Computed values

ullmannite-type IrSbS was studied in r²SCAN, where its distance to the next valence band equals 0.05 eV.
Within HSE, Ba6Bi2Al12O27 (space group R3) is found to have a calculated least direct gap of 4.72 eV, a calculated band gap with spin-orbit coupling of 4.15 eV and a calculated least direct gap with spin-orbit coupling of 4.15 eV.